Calculated properties

When a Ga atom (bonded to 5 O; 2.92 Å from the defect) at interstitial H (charge -1; as H on metal; nearest metals Zn at 1.7 Å, Ga at 1.8 Å, Zn at 2.2 Å, Ga at 2.9 Å and Ga at 3.1 Å) in amorphous InGaZnO4 of low density (5.53 g/cm³) is calculated with HSE06 on r2SCAN geometries (remark: such values missed their lab check; a learned potential made the glass; usually not the lowest form at this charge), the ⁷¹Ga C_Q is 24.2 MHz. When a Ga atom (bonded to 4 O; to 5 O without the defect; 3.53 Å from the defect) at an O vacancy holding one H (charge -1; as H on metal; the missing O was bonded to 3 Ga; nearest metals Ga at 1.5 Å, Ga at 1.7 Å, Ga at 2.2 Å, Ga at 2.9 Å and Ga at 3.4 Å) in amorphous Ga2O3 is calculated with LAK on r2SCAN geometries (remark: such values missed their lab check; a learned potential made the glass; metals trap two of the electrons, and in HSE06 such forms are almost never as stable as charge +1; includes a lasting rearrangement of the glass), the ⁷¹Ga C_Q is -11.2 MHz. When a Ga atom (bonded to 4 O; 3.03 Å from the defect) at an O vacancy holding one H (charge +1; as H on metal; the missing O was bonded to 1 In, 1 Ga and 1 Zn; nearest metals Zn at 1.7 Å, Ga at 2.0 Å, In at 2.6 Å, Ga at 3.1 Å and Ga at 3.2 Å) in amorphous In-Ga-Zn oxide (In:Ga:Zn = 1:3:2) is calculated with HSE06 on r2SCAN geometries (remark: such values missed their lab check; a learned potential made the glass), the ⁷¹Ga C_Q is 22.2 MHz.